Simulation summary

(101) face of alpha-cristobalite SiO2 carrying 4.9 hydroxyls per square nanometre as single silanols, surface O atom (bonded to Si, and to Si of the adsorbate; 0.1 Å above the adsorbate-free surface's top heavy atom) beside the adsorbed product of the step O-SiH(NMe2)2* + H → O-SiH(NMe2)* + HNMe2 (earlier: SiH(NMe2)3 binds at O-H and loses NMe2 as HNMe2), areal coverage of 0.61 per square nanometer
functional: PBEsol ΔSCF on r2SCAN+rVV10 geometries
remark: its lab check passed, but had no case like this; the product may have lower forms
BE(O 1s) relative to E_vac of the surface prior to adsorption (single-line experimental calibration): 538.06 eV
ΔBE(O 1s) vs. the substrate peak: 0.12 eV